First-principles data

According to B3LYP-D4/C-PCM with 12 explicit outer waters, [Ru(C2O4)(H2O)4] in water (octahedral, singlet, ligand bound by 2 carboxyl O; ligand, in any protonation state: oxalate) has a mean bond length from Ru to the ligand's carboxyl O of 2.087 Å, a mean bond length from Ru to water of 2.155 Å, a number of hydrogen bonds donated to the outer waters of 8 and a number of hydrogen bonds accepted from the outer waters of 5. According to B3LYP-D4/C-PCM with 12 explicit outer waters, Ru(C2H4NO2)(OH)(H2O)3⁺ (aq) (octahedral, doublet, ligand bound by 1 amine N and 1 carboxyl O; ligand, in any protonation state: glycinate) has a mean bond length from Ru to the ligand's carboxyl O of 2.024 Å, a mean bond length from Ru to the ligand's amine N of 2.078 Å, a mean bond length from Ru to hydroxide of 1.961 Å, a mean bond length from Ru to water of 2.119 Å, a number of hydrogen bonds donated to the outer waters of 7 and a number of hydrogen bonds accepted from the outer waters of 4. At the B3LYP-D4/C-PCM with 12 explicit outer waters level, Ru(C2H3O2)2(H2O)4⁺ (aq) (octahedral, doublet, ligand bound by 2 carboxyl O; ligand, in any protonation state: acetate) shows a mean bond length from Ru to the ligand's carboxyl O of 2.035 Å, a mean bond length from Ru to water of 2.066 Å, a number of hydrogen bonds donated to the outer waters of 6 and a number of hydrogen bonds accepted from the outer waters of 3. According to B3LYP-D4/C-PCM with 12 explicit outer waters, aqueous [Ru(C3H2O4)(H2O)4] (octahedral, singlet, ligand bound by 2 carboxyl O; ligand, in any protonation state: malonate) has a mean bond length from Ru to the ligand's carboxyl O of 2.080 Å, a mean bond length from Ru to water of 2.163 Å, a number of hydrogen bonds donated to the outer waters of 8 and a number of hydrogen bonds accepted from the outer waters of 8. At the B3LYP-D4/C-PCM with 12 explicit outer waters level, [Ru(C10H12N2O8)(H2O)]⁻ in aqueous solution (octahedral, doublet, ligand bound by 2 amine N and 3 carboxyl O; ligand, in any protonation state: ethylenediaminetetraacetate) (remark: a structure keeps a stray imaginary mode) shows a mean bond length from Ru to the ligand's carboxyl O of 2.024 Å, a mean bond length from Ru to the ligand's amine N of 2.112 Å, a mean bond length from Ru to water of 2.117 Å, a number of hydrogen bonds donated to the outer waters of 1 and a number of hydrogen bonds accepted from the outer waters of 8. According to B3LYP-D4/C-PCM with 12 explicit outer waters, aqueous [Ru(C4H4O6)(H2O)3] (octahedral, singlet, ligand bound by 1 alcohol OH and 2 carboxyl O, protonated at alcohol O and coordinated alcohol O; ligand, in any protonation state: L-tartrate) (remark: a structure keeps a stray imaginary mode) has a mean bond length from Ru to the ligand's carboxyl O of 2.097 Å, a mean bond length from Ru to the ligand's alcohol OH of 2.134 Å, a mean bond length from Ru to water of 2.156 Å, a number of hydrogen bonds donated to the outer waters of 7 and a number of hydrogen bonds accepted from the outer waters of 6.